When the (11-20) facet of AlZnBa2 (R3m, rhombohedral) (t_film = 4.5 Å) is calculated with BEEF-vdW (remark: doubtful: it includes the strain energy of another functional's geometry), the specific surface energy is 0.48 J/m2.
When the (110) surface of Hf2RhZn (P4/mmm) (4.6 Å film) is calculated with SevenNet-0 (machine-learned potential), the specific surface energy is 1.51 J/m2.
We ran DFT-PBEsol on the (11-20) surface of NiCuAl3 (R3m) (5.5 Å film) and found that its specific surface energy is 1.49 J/m2.
When the (101) facet of Cu2Ag (I4/mmm, tetragonal) (t_film = 10.6 Å) is calculated with MACE-MPA-0 (machine-learned potential), the specific surface energy is 1.06 J/m2.
We ran DFT-HSE06 on the (10-10) facet of Sn3CuAuCo (P-3m1, trigonal) (t_film = 7.0 Å) (remark: doubtful: it includes the strain energy of another functional's geometry) and found that its specific surface energy is 0.95 J/m2.
When the (100) facet of Ni3Pt4W2 (C2/m, monoclinic) (t_film = 8.1 Å) is calculated with DFT-r2SCAN, the specific surface energy is 3.06 J/m2.
We ran vdW-DF-C09 on the (100) surface of LaFeCoB2 (I-4m2) (7.3 Å film) (remark: doubtful: it includes the strain energy of another functional's geometry) and found that its specific surface energy is 2.74 J/m2.
We ran PET-OMat-S (machine-learned potential) on the (010) facet of CdMg2Te3 (Cc, monoclinic) (t_film = 20.5 Å) and found that its specific surface energy is 0.25 J/m2.
When the (100) surface of Zr5Ru (C2/m) (15.4 Å film) is calculated with r²SCAN+SOC (remark: doubtful: it includes the strain energy of another functional's geometry), the specific surface energy is 1.61 J/m2.
We ran PBEsol+SOC on the (100) facet of CeSbTe (P4/nmm, tetragonal) (t_film = 8.6 Å) and found that its specific surface energy is 0.88 J/m2.
When the (100) surface of ScGeO (P4/nmm) (7.4 Å film) is calculated with MACE-MPA-0 (machine-learned potential), the specific surface energy is 0.83 J/m2.
We ran DFT-HSE06 on the (100) facet of Au2Sc2Mg (P4/mbm, tetragonal) (t_film = 15.3 Å) (remark: doubtful: it includes the strain energy of another functional's geometry) and found that its specific surface energy is 1.51 J/m2.
When the (11-20) facet of CuCo3 (R-3m, rhombohedral) (t_film = 7.4 Å) is calculated with AM05 (remark: doubtful: it includes the strain energy of another functional's geometry), the specific surface energy is 2.89 J/m2.
We ran PBEsol+U on the (100) surface of YCuO3 (Pnma) (6.2 Å film) (remark: doubtful: it includes the strain energy of another functional's geometry) and found that its specific surface energy is 1.22 J/m2.
When the (001) facet of InBaAs (Pnma, orthorhombic) (t_film = 9.5 Å) is calculated with DFT-PBEsol, the specific surface energy is 0.54 J/m2.
We ran DFT-HSE06 on the (11-20) surface of HgIn4P4S (R3m) (4.2 Å film) and found that its specific surface energy is 0.41 J/m2.
We ran MACE-MPA-0+D3(BJ) (machine-learned potential) on the (11-20) facet of TiSiC2 (P3m1, trigonal) (t_film = 4.9 Å) and found that its specific surface energy is 2.49 J/m2.
When the (10-10) facet of Mo3V3Sb2 (R32, rhombohedral) (t_film = 10.1 Å) is calculated with PET-OMAD-S (machine-learned potential), the specific surface energy is 2.21 J/m2.
We ran DFT-r2SCAN on the (110) facet of Ga4Rh5Ti (P4/mmm, tetragonal) (t_film = 6.2 Å) and found that its specific surface energy is 1.61 J/m2.
When the (010) facet of HgAg2SiSeTe3 (Cm, monoclinic) (t_film = 8.8 Å) is calculated with PET-OMat-S (machine-learned potential), the specific surface energy is 0.21 J/m2.
When the (10-11) facet of Cu7Nb6 (R-3m, rhombohedral) (t_film = 12.6 Å) is calculated with DFT-PBEsol, the specific surface energy is 2.42 J/m2.
We ran DFT-HSE06 on the (10-10) facet of β-Ge3N4 (t_film = 13.9 Å) and found that its specific surface energy is 1.85 J/m2.
We ran DFT-HSE06 on the (0001) facet of AcAt3 (P6_3/m, hexagonal) (t_film = 4.9 Å) and found that its specific surface energy is 0.07 J/m2.
When the (010) facet of PdTeSe (P2_1/m, monoclinic) (t_film = 11.7 Å) is calculated with PET-OMat-S (machine-learned potential), the specific surface energy is 0.59 J/m2.